Task: estimate the rMS-RPBEl result for Mn3Co (#194) (remark: doubtful: it includes the strain energy of another functional's geometry).
Answer: ΔH_f 0.1 eV per atom

Q: What does DFT (r2SCAN) give for GaSbSeTe2 (C2) (remark: doubtful: it includes the strain energy of another functional's geometry)?
A: The ΔH_f is -0.2 eV per atom.

Task: estimate the DFT (r2SCAN) result for ScCrIr6 (P4/mmm).
Answer: ΔH_f -0.4 eV per atom

Task: estimate the BEEF-vdW result for LuPt2Ni (#123).
Answer: ΔH_f -0.8 eV per atom